Calculated properties

Q: What does an optimally tuned hybrid (PBE-based) give for 2H-CuAlO2 (P63/mmc)?
A: The optimally tuned short-range exact-exchange fraction is 26.9 % and the ⟨r²⟩ − ⟨r⟩² of the Wannier function used for tuning is 0.71 Å².

Task: estimate the an optimally tuned hybrid (PBE-based) result for Ba8Zr3Sb4O24 (No. 139).
Answer: optimally tuned short-range exact-exchange fraction 24.6 % and ⟨r²⟩ − ⟨r⟩² of the Wannier function used for tuning 1.49 Å²

Task: estimate the an optimally tuned hybrid (PBE-based) result for strontium dialuminate (No. 15).
Answer: optimally tuned short-range exact-exchange fraction 37.2 % and ⟨r²⟩ − ⟨r⟩² of the Wannier function used for tuning 0.90 Å²

Q: What does an optimally tuned hybrid (PBE-based) give for In2AlN3 (No. 36)?
A: The optimally tuned short-range exact-exchange fraction is 20.0 % and the ⟨r²⟩ − ⟨r⟩² of the Wannier function used for tuning is 2.01 Å².

Q: What does an optimally tuned hybrid (PBE-based) give for tetragonal sodium niobate (No. 127)?
A: The optimally tuned short-range exact-exchange fraction is 22.5 % and the ⟨r²⟩ − ⟨r⟩² of the Wannier function used for tuning is 1.16 Å².

Task: estimate the an optimally tuned hybrid (PBE-based) result for lead aluminate (No. 40).
Answer: optimally tuned short-range exact-exchange fraction 31.3 % and ⟨r²⟩ − ⟨r⟩² of the Wannier function used for tuning 1.38 Å²

Q: What does an optimally tuned hybrid (PBE-based) give for Zn3Al2Te6 (No. 146)?
A: The optimally tuned short-range exact-exchange fraction is 35.4 % and the ⟨r²⟩ − ⟨r⟩² of the Wannier function used for tuning is 3.41 Å².

Q: What does an optimally tuned hybrid (PBE-based) give for ilmenite-type LiNbO3 (R-3)?
A: The optimally tuned short-range exact-exchange fraction is 23.2 % and the ⟨r²⟩ − ⟨r⟩² of the Wannier function used for tuning is 1.09 Å².

Q: What does an optimally tuned hybrid (PBE-based) give for GaNbF6 (No. 148)?
A: The optimally tuned short-range exact-exchange fraction is 57.4 % and the ⟨r²⟩ − ⟨r⟩² of the Wannier function used for tuning is 4.29 Å².